{"formula": "GaInZnO4", "sg": "R3m", "case": "Fe on the In site, ordered model, q = +1, spin moment 4 μB", "xc": "HSE", "remark": "its small supercell probably lowers the symmetry", "on-site force constant of Fe (softest direction) [eV/Å²]": 10.6, "on-site force constant of Fe (intermediate direction) [eV/Å²]": 18.6, "on-site force constant of Fe (stiffest direction) [eV/Å²]": 21.0}
{"formula": "polar Pca2₁ HfO2 with anion-site N at 3.12% and charge-compensating O vacancies at 1.56% of the O sites", "case": "clamping: polar-phase (001) plane at -2% biaxial strain, orientation: lowest in energy for this phase, cell: Hf32O61N2", "xc": "r²SCAN", "remark": "not checked against measurements", "theoretical band gap (counting any defect levels) [eV]": 3.95}
{"formula": "CH3C(CH2)NC(CH2)NC(CH3)CH3* on Al/Cu-terminated η2-CuAl(001), Miller indices in the b < c < a setting", "xc": "rev-vdW-DF2", "net Bader charge on the adsorbate [e]": -2.18, "work function change on adsorption (one adsorbate per 1.48 nm²) [eV]": -0.44, "highest harmonic wavenumber of the adsorbate [cm-1]": 3190}
{"formula": "fragmentation of adsorbed WOF4 into adsorbed WOF3 and one fluorine adatom on the Si-terminated (112) face of tetragonal WSi2 with silicon predeposited at an areal density of 14.5 atoms/nm²", "case": "cell cross-section 1.24 nm^2", "xc": "rev-vdW-DF2", "remark": "the search may have missed a lower arrangement of the layer", "W-F distance in the transition state (breaking bond) [Å]": 2.04, "magnitude of the transition state's imaginary frequency (rigid slab) [cm-1]": 91, "net Bader charge on the adsorbate in the transition state [e]": -0.49, "zero-point correction to the forward barrier [eV]": -0.02}
{"formula": "TaN(0001) (θ phase), NH-terminated with every next-layer N site filled by NH", "case": "reaction N-H* + InMe3 → N-InMe2* + CH4 (first ligand exchange), periodic surface cell, 0.89 nm²", "xc": "r2SCAN+rVV10", "remark": "this method missed its lab check on barriers; a structure isn't fully relaxed; its electronic state is in doubt", "activation barrier (from the adsorbed state) [eV]": 0.90, "transition-state energy (relative to the separated reactants) [eV]": 0.08, "reverse barrier (from the adsorbed products) [eV]": 1.60, "overall barrier (largest rise from any state to a later one, desorption included) [eV]": 0.90}
{"formula": "2H-AlN", "case": "C–Ge complex (C_N–Ge_Al), charge +1, spin 1/2, about Cs symmetry, nucleus: Ge with 3 N at 1.88 to 1.89 Å and 1 C at 1.89 Å, part of the defect, 1.89 Å from the atom with the most spin", "xc": "PBEsol on HSE06 geometries", "quadrupole coupling eQVzz/h of ⁷³Ge [MHz]": 38.9, "net spin on the atom (in its Voronoi cell) [electrons]": 0.001}
{"formula": "hydroxylated α-cristobalite SiO2(101) (single silanols, 4.9 OH/nm²)", "case": "band of the wag of CH2 bonded to C and N (the higher in wavenumber of 2 such; one mode per cell) at the reacting site after the step O-H* + SiMe3(NEt2) → O-SiMe2(NEt2)* + CH4, supercell cross-section 1.6 nm²", "xc": "rev-vdW-DF2", "remark": "not checked against measurements; the product may have lower forms", "infrared intensity (per cell, field normal to the surface) [km/mol]": 0.5}
{"formula": "(-111)-oriented monoclinic HfO2 with a hydroxylated surface holding 2.3 terminal OH, 2.3 bridged OH and 2.3 H2O per square nanometre", "case": "F atom (in C5HF6O2; bonded to C; one of 6 alike) of reacted hexafluoroacetylacetone (enol) (split into C5HF6O2 (on Hf) and H (on O)), adsorbed at a surface density of 0.76 × 10¹⁴ per cm²", "xc": "r2SCAN on r2SCAN+rVV10 geometries", "remark": "other products may be lower", "Bader charge of F (ground state) [e]": -0.67, "Bader charge of F (with the core hole, counting its charge) [e]": 0.07, "adsorbate's gain of Bader electrons with the core hole (which overstates the charge transfer)": 0.09, "range of the initial-state F 1s shifts over the like atoms (highest less lowest) [eV]": 0.30}
{"formula": "antipolar Pbca phase of Hf0.25Zr0.75O2 with Y substituted on 12.5% of the cation sites and 3.12% of the O sites vacant for charge compensation", "case": "no applied stress, one SQS realization with cell contents Zr21Hf7Y4O62", "xc": "r2SCAN+rVV10", "shortest edge of the pseudocubic cell [Å]": 5.072, "middle edge of the pseudocubic cell [Å]": 5.135, "longest edge of the pseudocubic cell [Å]": 5.265}
{"formula": "Ge(001)-(2×1):H surface, apart from the reacting sites", "case": "reaction GeCl4(g) → GeCl3* + Cl* (dissociative adsorption; GeCl3 goes to the Sn atom and Cl to the Ge atom) at neighbouring atoms of two dimers in one row (bare Ge and bare Sn), periodic surface cell, 2.56 nm²", "xc": "r2SCAN+rVV10", "length of the new Ge-Sn bond in the product [Å]": 2.64, "length of the new Cl-Ge bond in the product [Å]": 2.19}
{"formula": "diffusion of the interstitial C along the coincidence interface of NiAl(110) with Ta-terminated WC-type TaN(0001)", "case": "periodic interface cell with 13:20 surface cells, 16.1° between the lattices, TaN strain 1.5% × -0.6%", "xc": "GGA-PBEsol", "remark": "the same calculation in r2SCAN missed its lab check; an idealized interface", "migration barrier (along [001]) [eV]": 1.50, "migration barrier (along [1-10]) [eV]": 1.50, "migration barrier in the easiest direction minus the bulk's [eV]": 1.08, "migration barrier in the easiest direction minus the bulk's, plus the segregation energy [eV]": -1.90}
{"formula": "NH2/NH-terminated β-Si3N4(0001) (6.0 NH2 nm⁻², 6.0 NH nm⁻²)", "case": "reaction N-H* + Cu(acac)2 → N-Cu(acac)* + Hacac (first ligand exchange), periodic surface cell, 1.50 nm²", "xc": "HSE06-D3(BJ)//r2SCAN+rVV10", "remark": "not checked against measurements", "adsorption energy before reaction (negative if bound) [eV]": -1.19, "reaction energy (from the separated reactants to the separated products) [eV]": 0.29, "reaction energy (from the separated reactants to the separated products, at the best site found) [eV]": -0.11, "reaction energy (from the separated reactants to the adsorbed products, before desorption) [eV]": -0.34, "desorption energy of the gaseous product [eV]": 0.63}